Calculated properties

1. the first intermediate in the aqueous cleavage of the Si-O bond of Si(OH)2F-OSiH3 (a cluster model of SiO2) by acid hydrolysis with H3O⁺, 4 further explicit waters, etchant at 1 mol/L, associative path; at this point: adduct: ωB97M-V/SMD//B3LYP-D4 Wiberg index of the scissile Si–O bond to the leaving group 0.69, charge of the central Si in Knizia's intrinsic atomic orbital scheme 1.93 e, IAO charge on the leaving O -1.03 e
2. EtSH/Ti(0001) (clean surface), associative (non-dissociative) adsorption at 0.84 nm⁻²: r2SCAN+rVV10 (remark: this method missed its lab check; the slab's magnetism is unchecked; the slab's magnetism is probably much exaggerated; at best metastable, as a reacted form is lower in r2SCAN+rVV10) energy of adsorption, negative when adsorption is favorable -1.50 eV